- ZnAs2 [P43212], (100) surface, 8.0 Å film: hybrid DFT (HSE06) ionization energy 4.78 eV